| Crystal | Symmetry | Case | Method | Remark | Result | expt. |
|---|---|---|---|---|---|---|
| Ir2RhZn intermetallic | I-4m2, #119 | - | WC | - | electronic density of states near the Fermi level (within about 0.2 eV) 0.635 states/eV per atom; ⟨v_F⟩ 4.066 10⁵ m/s | - |
| chalcopyrite MgSiP2 | - | on the lattice of CdSiP2 | r2SCAN | - | calculated direct band gap 1.798 eV | unstrained MgSiP2 (chalcopyrite, I-42d): band gap 2.03 eV (298 K, pseudodirect, E perpendicular to c, photoconductivity) |
| Ga2Se3 (gallium selenide) | I4_1md, #109 | - | HSE06 | - | calculated direct band gap 2.778 eV | Ga2Se3 (α, sphalerite, F-43m): smallest direct gap 2.1 eV |
| MoTaCN | R3m, #160 | on the lattice of TaNbCN | PBEsol+DMFT | - | largest long-lived d-shell local moment in the paramagnetic state 0.125 μB; maximum instantaneous local moment of a d shell 1.740 μB; m*/m_band 1.123 | - |
| Cd3MgS3Se | P3m1, #156 | +2.4% biaxial strain in the (0001) plane, other dimensions held | PBEsol | - | strain energy E_s 11.10 meV atom⁻¹; mean biaxial stress (tension positive) 2.825 GPa | - |
| Cd2Ge2AsP3 | C2 | - | PBEsol | without LO-TO splitting | highest optical phonon frequency at Γ 370 cm-1 | - |
| ZnHg4Se2Te3 | R3m, #160 | -2% biaxial strain in the (11-20) plane | GAM | without LO-TO splitting | highest optical phonon frequency at Γ 164 cm-1 | - |
| CdMgSSe | P3m1, #156 | - | GW (G0W0 from r2SCAN) | - | calculated direct band gap 2.532 eV | - |